formula & symmetry & theory & remark & result \\
\hline
LaMgAlS$_4$ & I222, No. 23 & r²SCAN & - & formation energy per atom -1.76 eV per atom \\
strontium fluoroiodide & R-3m, No. 166 & r²SCAN & - & theoretical E$_{gap}$ 3.57 eV \\
4H-SiC grown at T = 1500 °C with anion share 1 and doped with Al to 10^18.1 cm^-3 & - & VASP (PBEsol with hybrid band edges) & - & log₁₀(p/cm⁻³) 15.95; log10 of the compensating charge concentration in cm⁻³ 13.32; dopant supersaturation -0.742 eV \\
Hg$_3$PCl$_3$ & P-3m1, No. 164 & r²SCAN & - & cell volume per atom 26.8 A^3/atom \\
Ni$_4$As$_3$Te$_2$ & R3m, No. 160 & r2SCAN, from the Fermi surface & - & mean free-carrier plasma frequency ω$_{pl}$ 4.30 eV \\
Pb$_2$BeO$_3$ & P321, No. 150 & HSE06+D3 & - & total magnetic moment per atom 0.00 μ_B/atom \\
Ga$_3$InP$_4$ on GaAs (ε = −0.25%) with cation-first stacking & - & VASP (PBE) & positive if it keeps its carrier in the second material & valence-band discontinuity ΔE$_V$ 0.338 eV; conduction band offset (CBO) 0.295 eV \\
UAu2In & Fm-3m & the free ion's multiplets & - & μ$_{eff}$ (free f ion, 300 K) 3.8 μB \\